First-principles data

We ran LDA on Ta<sub>4</sub>VMn<sub>5</sub> in P4/mmm (+2% (001) biaxial strain, out-of-plane dimension fixed) and found that its density of electronic states g(E) within roughly 0.2 eV on either side of the Fermi level is 0.357 states/eV per atom. When GeSi<sub>2</sub>O<sub>6</sub> in C222 ((001) biaxial strain, ε = -1.6%) is calculated with HSE06@PBE, the calculated lowest direct band-gap energy E<sub>dir</sub> is 6.678 eV.